[PBE] hexagonal ordered Rb₀.₅Na₁.₅O (P6/mmm): density = 2.935 g/cm³, mean distance to the nearest neighbour = 2.579 Å, lattice constant a = 6.008 Å, lattice constant c = 3.375 Å, mean distance from the Na site to its 2 nearest neighbours = 2.420 Å
[PBE+D3(BJ)] orthorhombic Mo3 Re1 S8 (Imm2), (010) plane strained biaxially by +1.5%: longest distance from Mo to its first shell of neighbours = 2.446 Å, strain normal to the (010) plane = -0.694 %
[PBE0@PBE] MgO (P42/mnm): calculated band gap = 5.80 eV [measured: MgO (rock-salt, Fm-3m): band gap 7.8 eV (approximate)]
[HSE06@PBE] tetragonal ordered Ga₀.₇₅In₀.₁₂₅Al₀.₁₂₅N (P4̄2m), ε_biax = +1% in the (001) plane, all other strains zero: calculated band gap = 2.65 eV